Computed values

## Au4Si [I-42m], -4.5% uniaxial strain along [110]
PBEsol results
volume: 17.4 Å³/atom